Calculations on Ir1 La1 Sn1 (Pnma) with DFT-r2SCAN yield a net moment of 0.00 μB per atom.
Calculations on Ba5Ag4Ge4 (Immm) with DFT-PBE yield a net moment of 0.00 μB per atom.